DFT results

Compound  Space group  Method  Result
Ni2ZrAl  Fm-3m  PBEsol, quasi-harmonic to first order  direction-averaged linear CTE at 300 K from PBEsol 11.6 ×10⁻⁶ K⁻¹; linear thermal expansivity α averaged from 300 K to 1000 K using the PBEsol functional 12.2 ×10⁻⁶ K⁻¹; average Grüneisen parameter at 300 K (PBEsol) 2.01
ordered In0.25Al0.75  Pm-3m  PBEsol, quasi-harmonic to first order  direction-averaged linear CTE at 300 K from PBEsol 28.0 ×10⁻⁶ K⁻¹; average Grüneisen parameter at 300 K (PBEsol) 2.50
LuNi2Al  Fm-3m  PBEsol, quasi-harmonic to first order  direction-averaged linear CTE at 300 K from PBEsol 14.1 ×10⁻⁶ K⁻¹; linear thermal expansivity α averaged from 300 K to 1000 K using the PBEsol functional 14.7 ×10⁻⁶ K⁻¹; average Grüneisen parameter at 300 K (PBEsol) 2.01
L12 LuAl3  Pm-3m  PBEsol, quasi-harmonic to first order  direction-averaged linear CTE at 300 K from PBEsol 13.7 ×10⁻⁶ K⁻¹; linear thermal expansivity α averaged from 300 K to 1000 K using the PBEsol functional 14.7 ×10⁻⁶ K⁻¹; average Grüneisen parameter at 300 K (PBEsol) 1.63